DFT results

Compound  Symmetry  Method  Debye temperature ΘD from the average sound velocity [K]
rhombohedral ZnSiN₂  R3m, No. 160  DFT (PBEsol)  664.6